Calculated properties

DFT-HSE06 run on monoclinic Tl₅BrF₄ in No. 12 finished: computed energy band gap = 2.44 eV
DFT-r2SCAN run on tetragonal PrPt₂B₂C in No. 139 (remark: metallic, and in good metals electrons carry most of the heat) finished: B/G ratio = 2.44, longitudinal wave velocity = 5.23 km s⁻¹, S-wave velocity VS = 2.69 km s⁻¹, average sound velocity = 3.01 km s⁻¹, Debye temperature = 378 K, κ_min = 1.0 W/mK
DFT-r2SCAN run on tetragonal ordered Pd₃Sn₀.₇₅Si₀.₂₅ in No. 123 finished: computed Eg^SOC = 0.00 eV
DFT-r2SCAN run on HfV2Mo in Immm finished: 5d orbital population per Hf atom (occupied states) = 3.1, occupied Hf 5d band center relative to the Fermi level = -1.87 eV, 3d orbital population per V atom (occupied states) = 3.8, occupied V 3d band center relative to the Fermi level = -1.32 eV, 4d orbital population per Mo atom (occupied states) = 5.5, occupied Mo 4d band center relative to the Fermi level = -1.91 eV